DFT results

At the r²SCAN with HSE06 band edges level, a substitutional Sn impurity at the Ti site in anatase O2Ti (I41/amd) shows a most positive thermodynamically stable charge state of 2 e and a minimum stable charge state of 0.00 e.
At the HSE06 level, Br substitutional at the Se site of freestanding single-layer 1T-PtSe2 shows a maximum stable defect charge q_max of 1 e and a lowest stable charge state of -1 e.
At the HSE06 level, a Cu interstitial defect in Si-I (remark: a lower state may be missing; this method missed its lab check) shows a most positive thermodynamically stable charge state of 1 e and a minimum stable charge state of 0.00 e.
At the HSE06 level, a substitutional Ge impurity at the In site in GaInO4Zn (R3m) (remark: this method missed its lab check) shows a most positive thermodynamically stable charge state of 1 e and a minimum stable charge state of 0.00 e.
At the r²SCAN with HSE06 band edges level, a substitutional Ge impurity at the Zr site in m-O2Zr (remark: the carriers may be the host's own; a charge may not be stable; a further charge may be stable) shows a most positive thermodynamically stable charge state of 2 e.
According to DD-RSH-CAM, a substitutional Al impurity at the Ca site in CaF2 (Fm-3m) (remark: this method missed its lab check) has a most positive thermodynamically stable charge state of 1 e and a minimum stable charge state of -1 e.
At the DD-RSH-CAM level, Cl on As's site in In3AlAs4 (P-43m) (an ordered alloy) shows a most positive thermodynamically stable charge state of 2 e and a minimum stable charge state of 0.00 e.
At the HSE06 level, a substitutional Y impurity at the Ti site in cubic O3SrTi (remark: a further charge may be stable; not checked against measurements) shows a most positive thermodynamically stable charge state of 0.00 e and a minimum stable charge state of -1 e.
At the r²SCAN with HSE06 band edges level, a Cr interstitial defect in 4H-CSi (remark: a lower state may be missing; a further charge may be stable) shows a most positive thermodynamically stable charge state of 3 e and a minimum stable charge state of 0.00 e.
According to DD-RSH-CAM, Ga on Bi's site in Aurivillius-phase SrBi2Ta2O9 (Cmc21) (remark: a further charge may be stable; a charge may not be stable) has a most positive thermodynamically stable charge state of 0.00 e.
At the HSE06 level, a substitutional Fe impurity at the Si site in GeSi3 (P-4m2) (ordered alloy, Wyckoff position 2g with 2 Si and 2 Ge neighbors at an average distance of 2.38 Å) (remark: a further charge may be stable; this method missed its lab check) shows a most positive thermodynamically stable charge state of 0.00 e and a minimum stable charge state of -1 e.
At the r²SCAN with HSE06 band edges level, Sn on B's site in Al7BN8 (Cm) (an ordered alloy) (remark: this method missed its lab check) shows a most positive thermodynamically stable charge state of 1 e and a minimum stable charge state of -1 e.
According to DD-RSH-CAM, Pt on Si's site in α-quartz SiO2 (P3221) (remark: a further charge may be stable; the carriers may be the host's own; a charge may not be stable) has a most positive thermodynamically stable charge state of 2 e.
At the DD-RSH-CAM level, a substitutional Re impurity at the Sn site in alpha-OSn (P4/nmm) (remark: this method missed its lab check) shows a most positive thermodynamically stable charge state of 1 e and a minimum stable charge state of 0.00 e.
At the r²SCAN+rVV10 with HSE06 band edges level, a substitutional Au impurity at the Mo site in molybdenite (MoS2) (P63/mmc) shows a most positive thermodynamically stable charge state of 1 e.
At the DD-RSH-CAM level, Rh on In's site in bixbyite In2O3 (Ia-3) (on the 8a site with 6 O neighbours at a mean 2.18 Å) (remark: the carriers may be the host's own; a charge may not be stable; a further charge may be stable) shows a most positive thermodynamically stable charge state of 4 e.
According to r²SCAN with HSE06 band edges, Mg on Dy's site in Dy2O3 (Ia-3) (on the 8a site with 6 O neighbours at a mean 2.28 Å) (remark: a further charge may be stable; this method missed its lab check) has a most positive thermodynamically stable charge state of 1 e and a minimum stable charge state of -1 e.
According to DD-RSH-CAM, a Na interstitial defect in wurtzite CdSe (remark: a lower state may be missing; this method missed its lab check) has a most positive thermodynamically stable charge state of 1 e and a minimum stable charge state of 0.00 e.
At the r²SCAN+rVV10 with HSE06 band edges level, interstitial Si in cristobalite-like GeSe2 (I-42d) (remark: a lower state may be missing; a further charge may be stable) shows a most positive thermodynamically stable charge state of 2 e and a minimum stable charge state of -2 e.
According to HSE06, a substitutional Co impurity at the Ga site in cubic GaP (remark: this method missed its lab check) has a most positive thermodynamically stable charge state of 0.00 e.
According to HSE06, Ge on La's site in cubic La2O3 (Ia-3) (on the 8a site with 6 O neighbours at a mean 2.45 Å) (remark: this method missed its lab check) has a most positive thermodynamically stable charge state of 1 e and a minimum stable charge state of -1 e.
According to r²SCAN+rVV10 with HSE06 band edges, a substitutional F impurity at the Se site in As2Se3 (C2/m) (at the 4i position with 3 As nearest neighbours at 2.64 Å on average) (remark: this method missed its lab check) has a most positive thermodynamically stable charge state of 1 e and a minimum stable charge state of -1 e.
According to HSE06, a Co interstitial defect in cubic SeZn (remark: a lower state may be missing; a further charge may be stable; this method missed its lab check) has a most positive thermodynamically stable charge state of 2 e and a minimum stable charge state of 0.00 e.
According to r²SCAN with HSE06 band edges, interstitial Si in Ta3N5 (Cmcm) (remark: a further charge may be stable; a lower state may be missing) has a most positive thermodynamically stable charge state of 4 e and a minimum stable charge state of 0.00 e.